First-principles data

tetragonal V5RhIr4 (P4/mmm) / r²SCAN / ΔEf: -0.53 eV per atom
monoclinic Cs2Rb2IrO4 (C2/m) / r²SCAN / B0: 28 GPa
monoclinic ordered Ni2Ga0.5Al0.5 (C2/m) / r²SCAN / CIELAB lightness L*: 78 / CIELAB a*: 2 / CIELAB b*: 10 / CIE 1976 a,b chroma: 10
monoclinic NpFe2Ge2 (C2/m) / r²SCAN / stiffness coefficient c11: 166 GPa / stiffness coefficient c12: 74.5 GPa / stiffness coefficient c13: 59.1 GPa / stiffness coefficient c22: 154 GPa / stiffness coefficient c23: 84.8 GPa / stiffness coefficient c33: 152 GPa
tetragonal SrMgIn (P4/nmm) / r²SCAN / unscreened Drude plasma energy: 3.83 eV / smallest principal value of unscreened ħω_p: 1.89 eV / lowest plasmon frequency: 10.22 eV / plasmonic figure of merit −ε′/ε″ at 633 nm: 0.43 / solar absorptance αs (opaque): 42 % / luminous transmittance of a 10 nm thick film: 28 %
hexagonal ZrRh2 (P63/mmc) / r²SCAN / shear modulus G: 58.3 GPa / modulus of elasticity in tension: 160 GPa / Poisson ratio (ν): 0.37 / density: 10.3 g/cm^3 / bulk modulus (K): 203 GPa / AU: 0.98
orthorhombic Y4Ni3Pt (Pmm2) / r²SCAN / imaginary part of the interband dielectric function at 0.5 eV: 39 / imaginary part of the interband dielectric function at 0.75 eV: 31 / imaginary part of the interband dielectric function at 1 eV: 30 / imaginary part of the interband dielectric function at 1.25 eV: 31 / imaginary part of the interband dielectric function at 1.5 eV: 27 / imaginary part of the interband dielectric function at 2 eV: 18
orthorhombic YNbON2 (Pmc21) / HSE06 / calculated energy gap: 3.22 eV
monoclinic NaNpWO4(SO4) (C2) / r²SCAN / net magnetization: 0.00 Bohr magnetons per atom
Ca3Al2(SO4)(OH)2F8·2H2O (C2/c) / r²SCAN shifted to the HSE06 gap / E_onset (direct absorption, α = 1/μm): 8.86 eV / calculated onset energy in excess of the band gap Eg: 1.05 eV / E_onset (direct absorption, α = 10/μm): 9.41 eV / direct-transition absorption coefficient α(589 nm): 0.00 per μm / ideal solar cell efficiency for a 0.5 μm thick absorber with direct absorption only: 0.0 %
triclinic La2Bi7O14 (P1) / r²SCAN+rVV10 shifted to the HSE06 gap / calculated onset energy in excess of the band gap Eg: 0.16 eV / E_onset (direct absorption, α = 10/μm): 1.34 eV / direct-transition absorption coefficient α(589 nm): 5.6 per μm / ideal solar cell efficiency for a 0.5 μm thick absorber with direct absorption only: 24.9 %
orthorhombic Ru6Ga5Sb (Immm) / r²SCAN / ε1 at 633 nm: 6.9 / imaginary relative permittivity (2nk) at 633 nm: 8.2